Calculated properties

formula	system	theory	remark	electron collisional ionisation rate coefficient in a Maxwellian plasma with kT_e = 2 eV [m³/s]	electron collisional ionisation rate coefficient in a Maxwellian plasma with kT_e = 3 eV [m³/s]	electron collisional ionisation rate coefficient in a Maxwellian plasma with kT_e = 5 eV [m³/s]	electron collisional ionisation rate coefficient in a Maxwellian plasma with kT_e = 10 eV [m³/s]
gaseous Ti(NHMe)4	name: tetrakis(methylamido)titanium	binary-encounter-Bethe (BEB) theory on G0W0 levels//ωB97X-D3(BJ)	not checked against measurements	1.3e-15	8.1e-15	4.5e-14	2.1e-13
gaseous In(iPr-fmd)2	name: bis(N,N'-diisopropylformamidinato)indium	binary-encounter-Bethe (BEB) theory on G0W0 levels//ωB97X-D3(BJ)	not checked against measurements	2.3e-15	1.4e-14	8e-14	3.9e-13
gaseous Ta(vinyl)Cl4	name: tetrachloro(vinyl)tantalum	binary-encounter-Bethe (BEB) theory on G0W0 levels//ωB97X-D3(BJ)	not checked against measurements	4.5e-16	4.3e-15	3.1e-14	1.7e-13
gaseous Te(OMe)2	name: dimethoxotellurium	binary-encounter-Bethe (BEB) theory on G0W0 levels//ωB97X-D3(BJ)	not checked against measurements	6.9e-16	4.3e-15	2.3e-14	1.1e-13
gaseous OtBu	name: tert-butoxyl radical	binary-encounter-Bethe (BEB) theory on G0W0 levels//ωB97X-D3(BJ)	not checked against measurements	1.5e-16	1.6e-15	1.3e-14	7.8e-14
gaseous SF2Cl	name: chlorodifluorosulfur	binary-encounter-Bethe (BEB) theory on G0W0 levels//ωB97X-D3(BJ)	not checked against measurements	1.2e-16	1.2e-15	8.8e-15	5.2e-14
gaseous RhCl2	name: rhodium dichloride	binary-encounter-Bethe (BEB) theory on G0W0 levels//ωB97X-D3(BJ)	not checked against measurements	2.8e-16	2.6e-15	1.8e-14	9.1e-14
gaseous PO(OH)2	name: dihydroxooxophosphorus	binary-encounter-Bethe (BEB) theory on G0W0 levels//ωB97X-D3(BJ)	not checked against measurements	1.1e-16	1e-15	7.9e-15	4.7e-14
gaseous ZnMe(nPr)	name: methyl(propyl)zinc	binary-encounter-Bethe (BEB) theory on G0W0 levels//ωB97X-D3(BJ)	not checked against measurements	3.9e-16	3.1e-15	2e-14	1.1e-13
gaseous ZnI	name: zinc monoiodide	binary-encounter-Bethe (BEB) theory on G0W0 levels//ωB97X-D3(BJ)	not checked against measurements	6.9e-16	4.4e-15	2.2e-14	8.8e-14
gaseous SnF2Cl2	name: dichlorodifluorotin	binary-encounter-Bethe (BEB) theory on G0W0 levels//ωB97X-D3(BJ)	not checked against measurements	8.6e-17	1.1e-15	1e-14	6.5e-14
gaseous Y(SiH3)Cl2	name: dichloro(silyl)yttrium	binary-encounter-Bethe (BEB) theory on G0W0 levels//ωB97X-D3(BJ)	not checked against measurements	6e-16	4.7e-15	2.8e-14	1.3e-13